Formula & Symmetry & Case & Theory & Remark & Result \\
\hline
TiSi$_{2}$ & Fddd, #70 & Ar interstitial ($\mathrm{Ar_{i}}$), energetically most favorable site, Ar dislodges Si and takes its place, 5 Ti and 10 Si around Ar, host Si moved off regular sites & r2SCAN & - & QTAIM atomic charge q(Ar) -0.23 e; V$_{Bader}$(Ar) 15.8 Å³ \\
added argon atom in amorphous MoN & - & in one cell, at the most stable site, with nearby atoms Mo 2.82, Mo 2.86, N 2.92, N 2.96, N 3.10, N 3.21, N 3.23, Mo 3.31, Mo 3.35, Mo 3.39, Mo 3.43 Å away & r2SCAN & a most stable site has a host atom moved to another place, and a lower one may have been missed; a learned potential made the glass & Bader charge Q$_{B}$ of argon -0.06 e; approximate partial molar volume of argon (per atom) 17.2 Å³; max. displacement u$_{max}$ of the host atoms (reached by N) 3.03 angstrom \\
Zr$_{2}$Al$_{2}$O$_{7}$ with an amorphous structure & - & one Ar atom, at one cell's bottleneck, in a ring of 6 Zr and 6 O atoms, centred 1.05 Å from the nearest atom of the undisturbed glass, closest contact Ar to O 2.49 Å, at the transition state & r2SCAN+rVV10 & a learned potential made the glass; bonds of the glass change; one of the path's saddles is unconfirmed, so the barrier may be too low; a lower path may be missing & net charge on the Ar atom by Bader partitioning -0.04 e; maximum displacement d$_{max}$ of any glass atom 1.65 angstrom; strain energy stored in the glass 4.72 eV; ΔE$_{strain}$ remaining in the host after gas removal 0.20 eV \\
MgSiO$_{3}$ with an amorphous structure & - & one Ar atom, at one cell's bottleneck, in a ring of 3 Mg, 3 Si and 6 O atoms, centred 2.03 Å from the nearest atom of the undisturbed glass, closest contact Ar to O 2.45 Å, at the transition state & r2SCAN+rVV10 & a learned potential made the glass; bonds of the glass change; one of the path's saddles is unconfirmed, so the barrier may be too low; a lower path may be missing & net charge on the Ar atom by Bader partitioning -0.05 e; maximum displacement d$_{max}$ of any glass atom 1.05 angstrom; strain energy stored in the glass 1.55 eV \\